Computed values

Q: What does GFN1-xTB (tight binding) give for CoNi2Si6 [Immm]?
A: The volume is 14.4 Å³ per atom.

Q: What does revPBE+D3(BJ) give for Sb2S3 [C2/m, monoclinic] ([100] axis strained uniaxially by -3%) (remark: doubtful: the k-points may have missed a band edge, or a crossing of bands)?
A: The hole mass (harmonic mean over directions) is 0.234 m_e.

Q: What does PBE+U give for AgNiHfF7 [Cmcm, orthorhombic]?
A: The lattice constant a is 6.545 Å, the lattice constant b is 10.82 Å and the lattice constant c is 7.934 Å.

Q: What does rSCAN give for CsPbI3 [I4/mcm, tetragonal] ([100] axis strained uniaxially by +1.2%)?
A: The electron effective mass is 0.19 electron masses.